DFT results

HISS predicts that GaMg6Sn [No. 123] has an electronic density of states near the Fermi level (within about 0.4 eV) of 0.309 states/eV per atom.
HSEsol predicts that a neutral Sn monovacancy (V(Sn)) in HfS2SnTe2 [No. 164] (simulation box of 24 atoms) has an electronic density of states near the Fermi level (within about 0.4 eV) of 0.195 states/eV per atom.
r²SCAN gives Fe at the Mn position (Fe(Mn)) in Al2CoIr2MnTi2 [No. 115] (site fraction 1/4) (remark: doubtful) an electronic density of states near the Fermi level (within about 0.4 eV) of 0.283 states/eV per atom, a spin polarization P close to the Fermi level of 79.71 %, a total spin moment per cell of 1.007 Bohr magnetons and a largest atomic spin magnetic moment of 1.718 Bohr magnetons.
PBEsol+D3(BJ) gives Al3CuGe2Mg3 [No. 157] an electronic density of states near the Fermi level (within about 0.4 eV) of 0.275 states/eV per atom.
TASK predicts that MnCr3Ga2 [Amm2] has an electronic density of states near the Fermi level (within about 0.4 eV) of 0.672 states/eV per atom.
HSEsol gives Ru at the Rh position (Ru(Rh)) in Ga3Rh2Sr2 [No. 12] (site fraction 1/8) (remark: doubtful: the cells may differ in a second way, such as a distortion that only some of them made, so their differences needn't come from the stated change) an electronic density of states near the Fermi level (within about 0.4 eV) of 0.313 states/eV per atom.
HSE predicts that double perovskite Ba2NiO6Os (remark: doubtful: the run may have ended in a false, metastable or unconverged electronic or spin state) has an electronic density of states near the Fermi level (within about 0.4 eV) of 0.308 states/eV per atom.
TM predicts that Zn at the Au position (Zn(Au)) (11-fold site) in Au2CuSn [No. 160] (Zn doping level: 6.25%) has an electronic density of states near the Fermi level (within about 0.4 eV) of 0.336 states/eV per atom.
DFT-LDA gives PtRh2Ru7 [No. 187] an electronic density of states near the Fermi level (within about 0.4 eV) of 0.994 states/eV per atom.
GGA-PBEsol gives Ta at the vanadium position (Ta(V)) in BrCl5Rb2V [No. 107] (site fraction 1/4) an electronic density of states near the Fermi level (within about 0.4 eV) of 0.349 states/eV per atom, a spin polarization P close to the Fermi level of 97.27 %, a total spin moment per cell of 4 Bohr magnetons and a largest atomic spin magnetic moment of 1.244 Bohr magnetons.
SOGGA11 predicts that Cd at the Zn position (Cd(Zn)) in AgGaZn [No. 107] (site fraction 1/9) has an electronic density of states near the Fermi level (within about 0.4 eV) of 0.247 states/eV per atom.
DFT-LDA gives a neutral Se monovacancy (V(Se)) (next to 3 Sc) in GeSbScSe4 [No. 160] (simulation box of 28 atoms) an electronic density of states near the Fermi level (within about 0.4 eV) of 0.315 states/eV per atom.
HSE gives OSc3 [No. 193] an electronic density of states near the Fermi level (within about 0.4 eV) of 0.709 states/eV per atom.
r2SCAN+SOC predicts that LaLiSn2 [No. 63] has an electronic density of states near the Fermi level (within about 0.4 eV) of 0.275 states/eV per atom.
HISS predicts that CoIr8Rh2 [No. 12] has an electronic density of states near the Fermi level (within about 0.4 eV) of 0.646 states/eV per atom, a spin polarization P close to the Fermi level of 1.12 % and a largest atomic spin magnetic moment of 2.449 Bohr magnetons.
GGA-PBEsol gives Bi2O6Ru [No. 12] an electronic density of states near the Fermi level (within about 0.4 eV) of 0.335 states/eV per atom.